Formula	System	Functional	Remark	Si 2p core-level shift due to final-state screening, measured from the interior average of the Si0.75Ge0.25 with the defect absent [eV]
film of SiO2 on (001) Si0.75Ge0.25 fully strained to Si	Si atom (bonded to 3 Si at 2.34 to 2.44 Å; 2.1 Å from the defect's centre; 4.9 Å into the Si0.75Ge0.25 from the interface) at a Ge vacancy (charge -2; 6.3 Å into the Si0.75Ge0.25 from the interface) in a stack	PBEsol ΔSCF on HSE06 geometries	atoms' shifts narrowly missed their lab check; one small model of the interface; the alloy is an ordered stand-in; the frozen core made Si's shifts 12% too large in test molecules	-0.22